Computed values

| Crystal | Space group | Functional | Result |
|---|---|---|---|
| Rb2InGaAs2O | Cm | r2SCAN | average In nearest-neighbor distance 2.110 Å; average Ga nearest-neighbor distance 1.867 Å |
| In2Ga2Al2N3AsP2 | P1 | r2SCAN | average In nearest-neighbor distance 2.291 Å |